Simulation summary

crystal; space group; system; functional; V/N [Å3/atom]
CH3PCl3; P1; -; r²SCAN+D4; 18.7
HfZr2O6; P4_2/nmc; -; DFT-r2SCAN; 11.2
Co2IrPt2; P41212; -; DFT-r2SCAN; 13.5
Li2Ag2O3; I-4m2; -; DFT-r2SCAN; 11.8
Ba2LuUO6; Fm-3m; -; DFT-r2SCAN; 16.3
LiCuAs; P4/nmm; ISPIN = 1; r²SCAN+rVV10; 15.0
Bi2MnS4; C2/m; -; r²SCAN+rVV10; 23.3
Cu2ZnTcO6; P-1; -; DFT-r2SCAN; 10.5